First-principles data

Crystal  Space group  Case  Theory  Remark  Result
KTaF6  Cmme  -  r²SCAN  -  crystallographic density Dx 4.85 g/cm³; ΔE vs. competing phases 7 meV/atom; E_coh per atom 5.27 eV per atom
triclinic F24MgNa8Ni4Sr3  P1  -  r²SCAN  the magnetic order is undecided  net magnetization 0.20 μB per atom
tetragonal Fe2MnO12Sb3  I4_1md  -  r2SCAN+U  -  E_f -1.73 eV per atom
Rb2TlPdCl5  Pmma  -  r²SCAN  -  E_f -1.50 eV per atom
triclinic cesium thallium strontium bromide Cs2TlSrBr5  P-1  -  r²SCAN  -  calculated Eg^dir 4.33 eV
monoclinic BC5Na  Pm  -  r²SCAN  -  calculated E_gap 0.40 eV
rhombohedral BCu2Li10N5  R-3m  compare: mixture  RPBE  -  V0 (RPBE) 10.67 Å3/atom; energy of formation E_f at the RPBE level -0.373 eV per atom
orthorhombic yttrium platinum germanide YPtGe  Imm2  -  GGA-PBEsol  -  E_f -1.17 eV per atom